Computed values

crystal & space group & case & theory & remark & result \\
\hline
orthorhombic CsMgAgS$_2$ & #67 & - & HSE06 & - & formation energy -1.13 eV/atom \\
tetragonal Y$_2$Cu$_8$Al$_3$Ga & #115 & - & r2SCAN & - & volume 14.7 Å³/atom \\
(110) monoclinic Y$_4$CoPd surface & #15 & thickness t = 12.7 Å & HSE06 & - & theoretical band gap 0.00 eV \\
tetragonal Ba$_2$Pd$_4$AuGe$_3$ & #115 & copper substituting for gold, 1/4 substitution & HSE06 & - & density of states within about 0.4 eV of the Fermi level 0.420 states/eV per atom \\
monoclinic calcium tungstate & #15 & barium substituting for calcium, 1/4 substitution & r2SCAN & - & lattice constant a 7.562 Å; lattice constant b 11.62 Å; lattice constant c 5.350 Å; mean distance from the doped site to its 8 nearest neighbours 2.649 Å; change in volume per atom 7.291 % \\
Zr4GeSi & P4/mcc & - & HISS & - & density of states within about 0.4 eV of the Fermi level 0.315 states/eV per atom \\
Sc3PdCu8 & P3m1 & neutral Sc vacancy (next to 12 Cu, 3 Pd and 1 Sc), 36-atom cell & r2SCAN & - & mean outward shift of the defect site's first shell of neighbours -0.010 Å; largest shift of a host atom 0.180 Å \\
nevskite (BiSe) & P-3m1 & V substituting for Bi (site 1 of 3), 1 in 18 & r2SCAN+D3(BJ) & doubtful: the moment doesn't fit the electron count, so bands are partly filled on this k-mesh & net spin moment of the cell 2.576 μB; largest spin moment on one atom 2.428 μB \\
orthorhombic InGa$_3$N$_4$ & #25 & oxygen substituting for nitrogen (next to 2 Ga and 2 In), 1/16 substitution & HSE06 & doubtful: it includes the strain energy of another functional's geometry & substitution energy -1.29 eV \\
monoclinic Pb$_5$S$_2$SeTe$_2$ & #12 & - & HISS & - & theoretical smallest direct gap 1.069 eV \\
Zr3S4Se2 & P-3m1 & neutral S vacancy (site 1 of 2), 36-atom cell, from the pure elements & r2SCAN & doubtful: it includes the strain energy of another functional's geometry & formation energy 4.03 eV \\
monoclinic LaGa$_3$Al$_4$O$_{12}$ & #8 & - & HSE06 & - & density 4.655 g/cm³; mean distance to the nearest neighbour 1.825 Å; lattice constant a 10.94 Å; lattice constant b 6.177 Å; lattice constant c 7.294 Å; β of the conventional cell 110.3 ° \\
(100) tetragonal CaAg$_2$SnS$_4$ surface & #121 & thickness t = 15.3 Å & sX-LDA & - & electron affinity 4.48 eV \\
tetragonal MgLa$_2$Ge$_2$ & #127 & neutral antisite lanthanum on the magnesium sublattice, 30-atom supercell & r2SCAN & - & mean outward shift of the defect site's first shell of neighbours 0.031 Å; largest shift of a host atom 0.087 Å \\
spinel zinc gallate & #227 & selenium substituting for oxygen, 1/16 substitution & HSE06 & - & theoretical widest gap near the Fermi level 2.475 eV; theoretical gap between filled and empty levels 2.475 eV \\
cubic perovskite strontium ferrate(IV) & - & zirconium substituting for strontium, 25% Zr doping & SCAN & - & density of states within about 0.4 eV of the Fermi level 0.195 states/eV per atom; spin polarisation near the Fermi level 28.70 %; net spin moment of the cell 17.96 μB; largest spin moment on one atom 3.787 μB \\
(100) tetragonal SnZn$_2$Sb$_2$ surface & #108 & thickness t = 8.3 Å & HSE06 & doubtful: it includes the strain energy of another functional's geometry & surface energy 0.33 J/m2 \\
(100) orthorhombic Ga$_5$N$_2$P$_2$As surface & #44 & thickness t = 7.3 Å & GAM & doubtful: it includes the strain energy of another functional's geometry & surface energy 0.60 J/m2 \\
MoMnF5 & C2/c & neutral Mn vacancy, 28-atom cell & vdW-DF-C09 & - & net spin moment of the cell 5 μB; largest spin moment on one atom 4.523 μB \\
wolframite-type scandium niobate & #13 & sodium substituting for niobium, 1/4 substitution & r2SCAN+D3(BJ)-ATM & - & substitution energy 12.93 eV \\
ScAgSe2 & P212121 & (001) surface, 6.5 Å film & PBEsol & - & ionization energy 6.01 eV \\
rhombohedral Ga$_3$As$_2$Sb & #146 & neutral antisite gallium on the arsenic sublattice (site 1 of 2), 24-atom cell, μ$_i$ = μ$_i$(pure element) & WC & - & formation energy 1.64 eV \\
orthorhombic niobium tungsten titanium oxide (NbWTi2O8) & #35 & V(O)^{0} (site 4 of 4), supercell size: 24 atoms, reference: pure elements & HSE06 & doubtful: it includes the strain energy of another functional's geometry & formation energy 5.74 eV \\
monoclinic O$_2$I & #14 & - & DSH & - & theoretical widest gap near the Fermi level 3.172 eV; theoretical gap between filled and empty levels 3.172 eV \\